amorphous Si3N4 with 4.3×10¹⁴ cm⁻² NH2 and 4.3×10¹⁴ cm⁻² NH, tricarbonyl(trimethylenemethane)ruthenium adsorbed on a full inhibitor layer of butyltrihydroxysilane (bound by Si(nBu)(OH)3 + NH2* → SiC4H11O3* + NH3; 3.4 per nm²), less one molecule per cell,, 1.16 nm² surface unit cell
functional: r2SCAN+rVV10
remark: one patch of a glass that a learned potential made; the reference layer relaxed to a lower form; the slab has a lower form
shortest distance from the molecule's O to the surface's H: 2.37 Å
height of the precursor's Ru above the undisturbed layer's top heavy atom: -1.9 Å
net Bader charge of the adsorbed molecule: -0.03 e